{"compound": "hexagonal lanthanum oxide", "space_group": "P3̄m1", "system": "F_O-Ge_La complex, net charge 0, at the O lattice position having 4 La atoms 2.37 to 2.45 Å away", "method": "r2SCAN", "remark": "such values missed their lab check", "initial-state O 1s core-level shift (CLS, binding-energy scale) from pristine bulk for one atom in the shell 4.0 Å from the defect center, higher in value of the shell's 2 site classes [eV]": 0.09}
{"compound": "HZO", "space_group": "Pc", "system": "Mg_Hf-Ta_Hf complex, -1 charge state, polar o-phase, Hf and Zr ordered on alternate (001) planes", "method": "r2SCAN", "remark": "such values missed their lab check", "initial-state O 1s core-level shift (CLS, binding-energy scale) from pristine bulk for one atom in the shell 3.9 Å from the defect center, higher in value of the shell's 2 site classes [eV]": -0.03, "initial-state O 1s core-level shift ΔEB with respect to the perfect crystal for the atom at 4.1 Å from the defect centre [eV]": -0.54}
{"compound": "rhombohedral LaAlO3", "space_group": "R-3c", "system": "Mg on Al's site next to Sr on La's site, charge 0", "method": "r2SCAN", "remark": "such values missed their lab check", "initial-state O 1s core-level binding-energy shift relative to the perfect crystal (single atom 3.2 Å from the defect center, lower value of the 2 inequivalent sites at that distance) [eV]": -0.47, "initial-state O 1s core-level shift (CLS, binding-energy scale) from pristine bulk for one atom in the shell 3.2 Å from the defect center, higher in value of the shell's 2 site classes [eV]": -0.19, "initial-state O 1s core-level binding-energy shift relative to the perfect crystal (single atom 3.3 Å from the defect center, lower value of the 2 inequivalent sites at that distance) [eV]": -0.32, "O 1s BE(defective) − BE(pristine), initial state only, 2-atom mean for the higher-valued of 2 kinds of site at 3.3 Å from the defect centre [eV]": -0.12, "initial-state O 1s core-level shift ΔEB with respect to the perfect crystal for the atom at 3.4 Å from the defect centre [eV]": 3.27, "initial-state O 1s core-level shift ΔEB with respect to the perfect crystal for the atom at 4.1 Å from the defect centre [eV]": -0.21}
{"compound": "monoclinic hafnium oxide", "space_group": "P2₁/c", "system": "S_O-S_O complex, net charge 0, at the O lattice position having 3 Hf atoms 2.04 to 2.14 Å away", "method": "r2SCAN", "remark": "such values missed their lab check", "initial-state O 1s core-level shift (CLS, binding-energy scale) from pristine bulk for one atom in the shell 3.8 Å from the defect center, higher in value of the shell's 2 site classes [eV]": -0.01, "initial-state O 1s core-level shift ΔEB with respect to the perfect crystal for the atom at 4.0 Å from the defect centre [eV]": -0.07, "initial-state O 1s core-level shift ΔEB with respect to the perfect crystal for the atom at 4.1 Å from the defect centre [eV]": -0.17, "initial-state O 1s core-level shift ΔEB with respect to the perfect crystal for the atom at 5.8 Å from the defect centre [eV]": 0.25}
{"compound": "HfSiO4", "space_group": "I41/amd", "system": "La on Hf's site next to P on Si's site, charge -2", "method": "r2SCAN", "remark": "such values missed their lab check", "initial-state O 1s core-level binding-energy shift relative to the perfect crystal (single atom 4.6 Å from the defect center, lower value of the 2 inequivalent sites at that distance) [eV]": -0.93, "initial-state O 1s core-level shift (CLS, binding-energy scale) from pristine bulk for one atom in the shell 4.6 Å from the defect center, higher in value of the shell's 2 site classes [eV]": -0.72}
{"compound": "α-quartz germanium dioxide", "system": "Si_Ge-Si_Ge complex, defect charge of 0", "method": "r2SCAN", "remark": "such values missed their lab check", "initial-state O 1s core-level shift ΔEB with respect to the perfect crystal for the atom at 0.6 Å from the defect centre [eV]": -0.46, "initial-state O 1s core-level shift ΔEB with respect to the perfect crystal for the atom at 2.1 Å from the defect centre [eV]": -0.31, "initial-state O 1s core-level shift ΔEB with respect to the perfect crystal for the atom at 2.3 Å from the defect centre [eV]": -0.29, "initial-state O 1s core-level shift ΔEB with respect to the perfect crystal for the atom at 2.6 Å from the defect centre [eV]": -0.25, "initial-state O 1s core-level shift ΔEB with respect to the perfect crystal for the atom at 2.7 Å from the defect centre [eV]": -0.28, "O 1s binding-energy shift from the defect-free crystal in the initial-state approximation (average of 2 atoms 2.8 Å from the defect center) [eV]": -0.26}